DFT results

compound; symmetry; theory; bulk modulus [GPa]
Ag2Ga2S3Te; C2; PBEsol; 63
Na2CdZn3AlGaO8; P1; MACE-MPA-0 (machine-learned potential); 98
Ba3PCl3; Pm-3m; PBEsol; 32
Ti4PtPd; P4/mmm; HSE06; 167
BaCu2SiS4; I-42m; MACE-MPA-0 (machine-learned potential); 54
NaRuO3; P21/m; MACE-MPA-0 (machine-learned potential); 63
Ga2In4N3As3; Pmm2; PBEsol; 90
TlCu2Bi; Pmmn; HSEsol; 72
Fe9SnSi2; Immm; MACE-MPA-0 (machine-learned potential); 187
KBe4As3; P4/mmm; PBEsol; 48
GeSi3O8; Cmmm; PET-OMAD-S (machine-learned potential); 269
RbCsZn2As2; P-3m1; HSE06; 32